Simulation summary

| crystal | symmetry | system | theory | remark | B0 [GPa] |
|---|---|---|---|---|---|
| PtNi3O6 | R3 | - | GGA-PBEsol | - | 224 |
| NaAgSe | Cmme | - | PET-MAD-S 1.6+D3(BJ) (machine-learned potential) | doubtful: it relaxed to a cell whose proportions differ from the given one's by over 8% | 26 |
| NiAu2Ag | Cm | - | r²SCAN | - | 148 |
| Rb2I2BrCl | P-1 | 2 + 2 superlattice | GGA-PBEsol | - | 10 |
| W4Rh | I4/mmm | - | GGA-PBEsol | - | 304 |
| HfNi6Sb | P4/mmm | - | PET-OMat-S (machine-learned potential) | - | 172 |
| Nb3WS8 | R3m | - | rVV10 | - | 54 |
| Hf3ZrN | Pm-3m | - | vdW-DF3-opt1 | - | 155 |
| Sc3ZnAlIn | I4/mmm | - | GGA-PBEsol | - | 80 |
| Zr5NbC2N4 | P-6m2 | - | PET-OMAD-S (machine-learned potential) | - | 226 |
| ZrTiHf2O8 | Immm | - | PET-OMAD-S (machine-learned potential) | - | 213 |
| BeCN2 | I-4m2 | - | PET-OMat-S (machine-learned potential) | - | 118 |
| AlSnS2 | I4/mcm | - | GGA-PBEsol | - | 43 |
| Ga3BP3Sb | P3m1 | - | GGA-PBEsol | - | 80 |
| Sr6SnPbNF | F-43m | - | GGA-PBEsol | - | 40 |
| Ti2AlAg | P4/mmm | - | MACE-MPA-0 (machine-learned potential) | - | 116 |